a hydrogen-like model (on r2SCAN+rVV10's band mass) predicts that a Zn_i center in 1T-TiS2 (remark: a hydrogen-like estimate) has a donor transition level below the conduction band minimum of 0.00 eV and a trap depth of the deepest defect level, relative to the nearest band edge of 0.01 eV. the study of adsorption in HSE06 (starting from r2SCAN+rVV10's structures) predicts that Ga2SnTe (1 1 0) (I-42d) has an adsorption energy E_ads of O at the HSE06 level of 0.35 eV, an adsorption energy E_ads of S at the HSE06 level of -0.46 eV and an E_ads(O) − E_ads(S) (HSE06) of 0.80 eV. r2SCAN+rVV10 predicts that the (111) surface of NiB (Cmcm) (no spin) has an E_surf of 2.0 J/m². r2SCAN gives Hf4BN2 (3 1 -1) (C2/m) a ΔE_ads of undissociated NH3 at the r²SCAN level of -1.00 eV. r2SCAN+rVV10 predicts that ordered Sr0.8Ca0.2O (R-3m) has a net magnetic moment μ of 0.0 μ_B/atom. r2SCAN+U gives ordered Ba0.875Sr0.125CrF5 (P1) (remark: the magnetic order is undecided) a net magnetic moment μ of 0.0 μ_B/atom. r2SCAN+rVV10 gives CaLa2WO7 (P2_1/c) a mean atomic volume of 14 Å³/atom. r2SCAN predicts that BaGa (R-3m) has a bulk modulus of 19 GPa.